Simulation summary

We ran DD-PBE0 on HSE06 geometries on the vacancy–calcium complex (VO–CaGa) in beta-Ga₂O₃ (charge +3, spin 1, on the Ga site with 4 O at a mean 1.84 Å and the O site with 3 Ga at a mean 1.91 Å, about C1 symmetry, nucleus: Ca with 5 O at 2.09 to 2.50 Å, part of the defect, 2.37 Å from the atom with the most spin) and found that its C_Q(⁴³Ca) is 2.41 MHz and its integrated spin magnetization in the atom's Voronoi volume is -0.007 electrons.